Compound, Space group, Functional, Result
ReNbCl6, No. 225, r2SCAN, formation energy -0.84 eV per atom
ZrCrNaF7, No. 12, r²SCAN+U, volume 13.8 Å³ per atom